Computed values

FePt4Pd4 (I4/mmm, no. 139), (110) facet, 5.8 Å film / HSE06 (remark: doubtful) / work function φ: 5.01 eV
Zn4SeTe3 (P-43m, no. 215), neutral native Zn interstitial, 32-atom cell / RS-DDH / computed max. energy gap near E_F: 1.247 eV / computed HOMO-LUMO energy gap ΔE_HL: 0.288 eV
In3NP2 (Cmc21, no. 36), (110) facet, 3.8 Å film / r2SCAN / VBM depth below vacuum: 5.70 eV
orthorhombic lanthanum yttriate (Pnma, no. 62), (001) facet, 5.8 Å film / PBEsol / specific surface energy: 1.17 J/m²
SnPtS2Te2 (P3m1, no. 156) / rVV10 (remark: doubtful: it relaxed to a cell whose proportions differ from the given one's by over 8%) / ΔH_f: -0.39 eV atom⁻¹
CaAuInGa (C2/m, no. 12) / PET-OMat-S (machine-learned potential) / polycrystalline shear modulus in the Voigt-Reuss-Hill approximation: 27.71 GPa / E_Hill: 71.38 GPa / VRH Poisson's ratio: 0.288 / isotropic aggregate V_P: 3.455 km s⁻¹ / shear sound speed (polycrystalline): 1.885 km s⁻¹ / θ_D^el: 221.9 K
AgCu2PSe4 (I-42m, no. 121), (100) facet, 14.3 Å film / SevenNet-l3i5 (machine-learned potential) / specific surface energy: 0.30 J/m²
Ba3GeO (Pm-3m) / PBEsol / isotropic aggregate V_P: 3.792 km s⁻¹ / shear sound speed (polycrystalline): 2.244 km s⁻¹ / θ_D^el: 237.1 K